initially clean MgO(100) with 5.7 adsorbed HCl molecules per nm², 1.41 nm² cell / rev-vdW-DF2//r2SCAN+rVV10 (remark: a rebuilt layer, which a real surface needn't reach) / shift of the vacuum level from the unmodified surface (against the potential deep in the slab): 2.41 eV